Within LAK on r²SCAN geometries, an O atom (neighbours Ga at 1.84 Å (which has 3 O), Ga at 1.85 Å (4 O), Zn at 2.13 Å (4 O); 3.32 Å from the defect) at an O vacancy (charge +1; the missing O was bonded to 2 Ga and 1 Zn; nearest metals Ga at 1.8 Å, Zn at 2.1 Å, Ga at 2.7 Å, Zn at 3.1 Å and Zn at 3.6 Å) in low-density a-InGaZnO₄ model with ρ = 5.24 g·cm⁻³ (remark: a learned potential made the glass; this form is never the stable one in HSE06) is found to have an integrated s spin density within the atom's PAW sphere of 0.005 electrons and a p-orbital spin population in the atom's PAW sphere of 0.056 electrons.